Q: What does SevenNet-l3i5 (machine-learned potential) give for CdHg2ZnTe4 in I-4 (+1.6% biaxial strain in the (001) plane)?
A: The E(ε) − E(0) is 1.901 meV per atom and the average in-plane normal stress (+ tensile, − compressive) is 0.543 GPa.

Task: estimate the SevenNet-l3i5 (machine-learned potential) result for 4H-ZnS (+1% [0001] uniaxial strain).
Answer: E(ε) − E(0) 0.661 meV per atom and tension-positive uniaxial stress 1.047 GPa

Task: estimate the PET-MAD-S 1.6 (machine-learned potential) result for Ruddlesden-Popper Ba$_{2}$ZrO$_{4}$ (uniaxially strained by +3% along [001], zero transverse strain).
Answer: E(ε) − E(0) 8.253 meV per atom and tension-positive uniaxial stress 4.912 GPa

Task: estimate the MACE-MPA-0 (machine-learned potential) result for Fe2Pt3Pd7 in C2/m (+3.6% shear strain between [010] and [100]).
Answer: E(ε) − E(0) 5.120 meV per atom and shearing stress 3.021 GPa

Task: estimate the MACE-MPA-0 (machine-learned potential) result for Co2PdSiO4 in Fmm2 (-3% biaxial strain in the (001) plane).
Answer: E(ε) − E(0) 8.467 meV per atom and average in-plane normal stress (+ tensile, − compressive) -3.790 GPa

Q: What does r2SCAN give for Rb$_{2}$Al$_{2}$BiAsH$_{2}$ in #6 (-2.4% [010] uniaxial strain)?
A: The E(ε) − E(0) is 2.827 meV per atom and the tension-positive uniaxial stress is -1.432 GPa.

Q: What does CHGNet 0.3.0 (machine-learned potential) give for Sr$_{2}$LaWO$_{6}$ in #12 (under biaxial strain of +1% in the (001) plane, other dimensions fixed)?
A: The E(ε) − E(0) is 2.072 meV per atom and the average in-plane normal stress (+ tensile, − compressive) is 2.067 GPa.

Task: estimate the PBEsol result for Hf2Ge in I4/mcm (+1.5% uniaxial strain along [001], other dimensions held).
Answer: E(ε) − E(0) 3.467 meV per atom and tension-positive uniaxial stress 3.902 GPa

Task: estimate the MACE-MPA-0 (machine-learned potential) result for In$_{7}$Te$_{10}$ in #155 ((0001)-plane biaxial strain: -0.75%).
Answer: E(ε) − E(0) 0.348 meV per atom and average in-plane normal stress (+ tensile, − compressive) -0.191 GPa

Task: estimate the r2SCAN+D3(BJ) result for Li$_{2}$TeCl$_{6}$ in #162 (+1.5% [1$\bar{1}$00] uniaxial strain).
Answer: E(ε) − E(0) 0.616 meV per atom and tension-positive uniaxial stress 0.614 GPa

Task: estimate the SevenNet-l3i5 (machine-learned potential) result for Ta$_{12}$RhAuSb$_{2}$ in #25 ((001)-plane biaxial strain: +1.6%).
Answer: E(ε) − E(0) 9.148 meV per atom and average in-plane normal stress (+ tensile, − compressive) 4.969 GPa

Q: What does rVV10 give for alpha-Bi$_{2}$SeO$_{5}$ (under biaxial strain of +4.5% in the (010) plane, other dimensions fixed)?
A: The E(ε) − E(0) is 22.01 meV per atom and the average in-plane normal stress (+ tensile, − compressive) is 4.013 GPa.